## amorphous SiO2 of ordinary density, built by bond switching, one NH3 molecule, at one cell's bottleneck, in a ring of 7 Si and 7 O atoms, centred 2.33 Å from the nearest atom of the undisturbed glass, closest contact H to O 1.99 Å, at the transition state
r2SCAN+rVV10 results
remark: the glass is a bond-switching model
total Bader charge of the molecule: 0.01 e
maximum intramolecular bond distance: 1.014 Å
maximum host-atom displacement: 0.34 Å
strain energy stored in the glass: 0.37 eV